r2SCAN meta-GGA gives the Si surface vacancy on FeB-structured HfSi(001) with mixed Hf–Si termination (ideal surface with the energetically preferred termination) (remark: not checked against measurements; uses lower magnetic states in which it wasn't relaxed; this ideal face wouldn't be stable in equilibrium) a Vineyard attempt frequency across [010] of 150 THz and a magnitude of the imaginary frequency at the saddle point, across [010] of 4.4 THz.

r2SCAN meta-GGA predicts that vacancy-mediated migration of Ni in TiC (space group Fm-3m, cubic) (on the C sublattice, in a pair with one C vacancy) (remark: this method missed its lab check) has a Q at fixed vacancy concentration of 2.15 eV.

r2SCAN+rVV10 gives Mg-doped wurtzite ZnO with Mg on 66.7% of cation sites (Mg32Zn16O48 SQS (one configuration), (0001) film strained biaxially by -3%, homogeneous +P to -P or reverse switching through the layered hexagonal structure) a V/N_cation at the transition state of 20.54 Å³, an axial ratio c/a of the saddle-point configuration of 1.504 and a theoretical E_gap (at the transition state) of 2.86 eV.

scalar-relativistic ωB97M-V gives a pair of neutral P and Ir atoms in vacuum (lowest electronic state found, relative to the separated-atom limit) (remark: not checked against measurements; lacks spin-orbit coupling, which matters here) an interaction potential at an internuclear distance of 0.9 Å of 197.9 eV, an interaction potential at an internuclear distance of 1 Å of 121.3 eV, an interaction potential at an internuclear distance of 1.1 Å of 73.88 eV, an interaction potential at an internuclear distance of 1.2 Å of 44.04 eV, an interaction potential at an internuclear distance of 1.3 Å of 25.02 eV and an interaction potential at an internuclear distance of 1.4 Å of 13.00 eV.